Computed values

Calculations on trigonal PbHgSnS₃ (space group P3m1) with PET-OMat-S (machine-learned potential) yield a formation energy per atom of -0.3 eV/atom. With PBEsol, we obtain for monoclinic CdSnO₃ (space group P2₁/m) a formation energy per atom of -1.4 eV/atom. Calculations on rhombohedral Ta₂Cr₃Mn (space group R-3m) with r2SCAN yield a formation energy per atom of 0.1 eV/atom. With N12, we obtain for GaAl3AsSb3 (space group Amm2) a formation energy per atom of -0.1 eV/atom. With optPBE-vdW, we obtain for monoclinic Rh₃PtGa₂ (space group P2/m) a formation energy per atom of -0.4 eV/atom. Calculations on rhombohedral In₃B₂As₄Sb (space group R3m) with PBEsol+D3(BJ)-ATM yield a formation energy per atom of 0.3 eV/atom. Calculations on orthorhombic WMo₂VC₄ (space group Pmm2) with SevenNet-l3i5 (machine-learned potential) yield a formation energy per atom of -0.2 eV/atom. With r2SCAN+D4, we obtain for CaAl2Cu4 (space group I4/mmm) (remark: doubtful: it includes the strain energy of another functional's geometry) a formation energy per atom of -0.2 eV/atom.